crystal; case; functional; remark; result
a-InGaO (In:Ga = 1:1); O atom (bonded to 4 Ga at 1.89 to 2.17 Å), defect-free, quenched sample 5; HSE06 on r2SCAN geometries; "such values missed their lab check; a learned potential made the glass"; quadrupole coupling C_Q of ¹⁷O 3.19 MHz
a-InGaO (In:Ga = 1:5); O atom (bonded to 3 Ga at 1.87 to 1.99 Å), defect-free, quenched sample 5; r2SCAN; "such values missed their lab check; a learned potential made the glass"; "quadrupole coupling C_Q of ¹⁷O 4.97 MHz; field-gradient asymmetry η 0.62"
a-GaZnO (Ga:Zn = 1:5); O atom (bonded to 4 Zn at 1.92 to 2.01 Å), defect-free, quenched sample 3; HSE06 on r2SCAN geometries; "such values missed their lab check; a learned potential made the glass"; quadrupole coupling C_Q of ¹⁷O 2.41 MHz
amorphous In-Ga-Zn-O (In:Ga:Zn = 1:2:1); "O atom (bonded to 1 In, 1 Ga and 1 Zn; 3.73 Å from the defect) at an O vacancy (charge +2; the missing O was bonded to 1 In, 1 Ga and 2 Zn; nearest metals Ga at 2.5 Å, In at 2.6 Å, Zn at 2.6 Å, Zn at 3.4 Å and Ga at 3.5 Å)"; r2SCAN; "such values missed their lab check; a learned potential made the glass"; "quadrupole coupling C_Q of ¹⁷O 5.60 MHz; field-gradient asymmetry η 0.55"
amorphous In-Ga oxide (In:Ga = 2:1); "O atom (bonded to 3 In; 3.95 Å from the defect) at an O vacancy (charge 0; the missing O was bonded to 2 In and 1 Ga; nearest metals Ga at 1.6 Å, In at 2.0 Å, In at 2.6 Å, In at 3.1 Å and In at 3.4 Å)"; LAK on r2SCAN geometries; "such values missed their lab check; a learned potential made the glass"; quadrupole coupling C_Q of ¹⁷O 5.23 MHz
amorphous Ga-Zn oxide (Ga:Zn = 1:2); "O atom (bonded to 1 Ga and 3 Zn; 2.61 Å from the defect) at interstitial H (charge -1; as a hydroxyl; nearest metals Zn at 2.2 Å, Zn at 2.4 Å, Zn at 2.4 Å, Zn at 2.4 Å and Zn at 2.7 Å)"; HSE06 on r2SCAN geometries; "such values missed their lab check; a learned potential made the glass; metals trap two of the electrons, and in HSE06 such forms are almost never as stable as charge +1; includes a lasting rearrangement of the glass"; quadrupole coupling C_Q of ¹⁷O 2.77 MHz
amorphous InGaZnO4; "O atom (bonded to 2 Ga and 1 Zn; 3.28 Å from the defect) at interstitial H (charge -1; as H on metal; nearest metals Zn at 1.6 Å, In at 1.9 Å, Zn at 2.5 Å, Ga at 3.5 Å and Ga at 3.5 Å)"; LAK on r2SCAN geometries; "such values missed their lab check; a learned potential made the glass; usually not the lowest form at this charge"; quadrupole coupling C_Q of ¹⁷O 3.19 MHz
amorphous In-Ga-Zn-O (In:Ga:Zn = 3:1:2); "O atom (bonded to 2 Ga and 2 Zn; 3.37 Å from the defect) at an O vacancy (charge +2; the missing O was bonded to 2 In, 1 Ga and 1 Zn; nearest metals In at 1.9 Å, Ga at 2.0 Å, In at 2.6 Å, In at 2.9 Å and Zn at 3.2 Å)"; LAK on r2SCAN geometries; "such values missed their lab check; a learned potential made the glass; includes a lasting rearrangement of the glass"; quadrupole coupling C_Q of ¹⁷O -3.07 MHz
amorphous In-Ga-Zn-O (In:Ga:Zn = 3:2:1); "O atom (neighbours Ga at 1.89 Å (which has 5 O), Ga at 1.96 Å (5 O), In at 2.33 Å (5 O), In at 2.64 Å (6 O); 2.73 Å from the defect) at interstitial H (charge -1; as H on metal; nearest metals In at 1.9 Å, In at 2.2 Å, In at 2.7 Å, In at 2.8 Å and Ga at 2.9 Å)"; HSE06 on r2SCAN geometries; "such values missed their lab check; a learned potential made the glass; usually not the lowest form at this charge"; "quadrupole coupling C_Q of ¹⁷O 3.78 MHz; field-gradient asymmetry η 0.44"
amorphous In-Ga-Zn-O (In:Ga:Zn = 1:4:1); "O atom (bonded to 1 In, 1 Ga and 1 Zn; 3.83 Å from the defect) at an O vacancy (charge +2; the missing O was bonded to 2 Ga and 2 Zn; nearest metals Ga at 2.0 Å, Zn at 2.4 Å, Ga at 2.8 Å, Zn at 2.9 Å and Zn at 3.3 Å)"; HSE06 on r2SCAN geometries; "such values missed their lab check; a learned potential made the glass"; quadrupole coupling C_Q of ¹⁷O 6.61 MHz
amorphous In-Ga-Zn oxide (In:Ga:Zn = 1:3:6); "O atom (bonded to 1 In, 1 Ga and 2 Zn; 2.79 Å from the defect) at interstitial H (charge -1; as H on metal; nearest metals Zn at 1.7 Å, Zn at 1.9 Å, Zn at 2.0 Å, Zn at 3.1 Å and Zn at 3.4 Å)"; r2SCAN; "such values missed their lab check; a learned potential made the glass; usually not the lowest form at this charge; includes a lasting rearrangement of the glass"; "quadrupole coupling C_Q of ¹⁷O -2.77 MHz; field-gradient asymmetry η 0.86"
amorphous In-Ga-Zn-O (In:Ga:Zn = 4:2:3); "O atom (bonded to 2 In, 1 Ga and 1 Zn; to 2 In and 1 Ga without the defect; 2.72 Å from the defect) at an O vacancy holding one H (charge -1; as H on metal; the missing O was bonded to 1 In, 1 Ga and 2 Zn; nearest metals Zn at 1.6 Å, Ga at 1.7 Å, Zn at 2.0 Å, In at 2.6 Å and Zn at 3.2 Å)"; HSE06 on r2SCAN geometries; "such values missed their lab check; a learned potential made the glass; it may ionize in a larger cell; metals trap two of the electrons, and in HSE06 such forms are almost never as stable as charge +1"; quadrupole coupling C_Q of ¹⁷O -4.01 MHz